| compound | space group | system | theory | result | measured |
|---|---|---|---|---|---|
| tetragonal ScTaO4 (scandium orthotantalate) | I-4m2 | - | GGA-PBEsol | elastic constant C13 123.8 GPa; elastic constant C33 190.2 GPa; elastic constant C44 32.66 GPa; Poisson's ratio (Hill average) 0.358; longitudinal speed of sound in a polycrystal 6.393 km/s; transverse speed of sound in a polycrystal 3.007 km/s | - |
| tetragonal Al2As5GaIn2 | I-4m2 | - | GGA-PBEsol | lowest optical phonon at the zone centre (negative if imaginary) 46.23 cm⁻¹ | - |
| BaSiS3 | C2/m | - | GGA-PBEsol | mean electron mass 0.72 m_e | - |
| monoclinic GeSi3 | Cc | under uniaxial strain of +1.5% in the [100] direction | MS-B86bl | density of states within about 0.2 eV of the Fermi level 0.043 states/eV per atom | - |
| tetragonal Nb7Ti | P4/mmm | - | HSE | calculated band gap 0.00 eV | Nb0.875Ti0.125 (alloy, Im-3m): band gap = 0 eV (a metal, no gap) |
| YScAl2N4 | C2/m | +1.5% biaxial strain in the (001) plane | PBEsol on HSE06 bands + spin-orbit coupling | electron mobility at 300 K (mean over directions) 347.3 cm²/(V s); electron mobility at 300 K (in the strained plane, on average) 385.3 cm²/(V s); electron mobility at 300 K (normal to the strained plane) 271.5 cm²/(V s); hole mobility at 300 K (mean over directions) 223.4 cm²/(V s); hole mobility at 300 K (in the strained plane, on average) 273.6 cm²/(V s); hole mobility at 300 K (normal to the strained plane) 123.2 cm²/(V s) | - |
| rhombohedral B2Ga5InN8 | R3m | - | GGA-PBEsol | volume 10.5 Å³/atom | - |
| GaGeSb | R-3m | - | DFT-LDA | elastic constant C33 127.9 GPa; elastic constant C44 29.68 GPa; Poisson's ratio (Hill average) 0.259; Vickers hardness (empirical estimate) 5.065 GPa; longitudinal speed of sound in a polycrystal 4.276 km/s; transverse speed of sound in a polycrystal 2.438 km/s | - |